At the PBEsol level, AgCu4Ir (space group P3m1) shows a volume of 12.9 Å³ per atom.